{"formula": "C2/c Pd5B2(100) on R-3 ZnPdF6(01-12)", "xc": "r2SCAN+rVV10", "remark": "this method failed a lab check: work of separation", "W_sep [J m-2]": 2.27}
{"formula": "InGaAs2(100) [zincblende (110)] on GaAs(110)", "xc": "r2SCAN+rVV10", "W_sep [J m-2]": 1.63, "minimum interfacial distance [Å]": 2.43, "interfacial dipole shift [eV]": 0.0687}
{"formula": "FeTi/a-Al2O3", "xc": "DFT (r2SCAN)", "remark": "a learned potential made the glass; this method failed a lab check: effective work function on HfO₂", "effective work function of the metal on the dielectric [eV]": 3.54}
{"formula": "Nb(110) on CaTiO3(100)", "xc": "r2SCAN+rVV10", "metal–substrate distance [Å]": 1.30}
{"formula": "ZnRh2O4(110)/cubic ZrO2(110)", "xc": "r2SCAN+rVV10 with HSE06 band edges", "valence band discontinuity ΔEv (positive if higher in ZnRh2O4) [eV]": 1.99, "conduction band discontinuity ΔEc (positive if higher in ZnRh2O4) [eV]": -0.0735}
{"formula": "SrGeO3/PbSn0.25Ti0.75O3 on SrTiO3(001)", "xc": "a dielectric-dependent hybrid + SOC", "remark": "this method failed a lab check: barrier for electrons", "conduction band discontinuity ΔEc (positive if higher in PbSn0.25Ti0.75O3) [eV]": 1.27}
{"formula": "BiOI on phosphorene", "xc": "r2SCAN+rVV10", "areal binding energy [meV/Å^2]": 14.1, "d_int [Å]": 3.64, "dipole-induced potential step at the interface [eV]": -0.0745}
{"formula": "Ru7B3(10-10) on MgF2(100)", "xc": "r2SCAN+rVV10", "minimum interfacial distance [Å]": 2.24, "interfacial dipole shift [eV]": -0.269}
{"formula": "LiTa6C6F2", "sg": "P-4m2, tetragonal", "xc": "DFT (r2SCAN)", "mass per unit volume [g cm⁻³]": 11.74, "energy relative to competing phases [meV/atom]": 47, "atomisation energy per atom [eV/atom]": 7.65, "total DOS at the Fermi energy [per eV per atom]": 0.20}
{"formula": "SnS2(0001)/Y3TaO7(110)", "xc": "r2SCAN+rVV10 with HSE06 band edges", "valence band discontinuity ΔEv (positive if higher in SnS2) [eV]": -0.298, "conduction band discontinuity ΔEc (positive if higher in SnS2) [eV]": -3.08}
{"formula": "SrF2(110)/Zn3P2(100)", "xc": "r2SCAN+rVV10 with HSE06 band edges", "valence band discontinuity ΔEv (positive if higher in SrF2) [eV]": -6.17, "conduction band discontinuity ΔEc (positive if higher in SrF2) [eV]": 1.73}
{"formula": "ScAl3(100) on LiF(100)", "xc": "r2SCAN+rVV10", "minimum interfacial distance [Å]": 2.32, "interfacial dipole shift [eV]": 2.02}
{"formula": "ScPd3(100) on SrZn2P2(10-11)", "xc": "r2SCAN+rVV10", "remark": "this method failed a lab check: work of separation", "W_sep [J m-2]": 1.77}
{"formula": "Rh(001) on MgF2(101)", "xc": "r2SCAN+rVV10", "metal–substrate distance [Å]": 2.16}
{"formula": "Hf2Si", "sg": "P6222, hexagonal", "xc": "DFT (r2SCAN)", "average volume per atom [Å^3/atom]": 19}
{"formula": "Sb(0001) on GaP(110)", "xc": "r2SCAN+rVV10 with HSE06 band edges", "remark": "this method failed a lab check: a barrier's change between two metals on one substrate", "electron injection barrier [eV]": 1.25, "hole injection barrier [eV]": 0.964}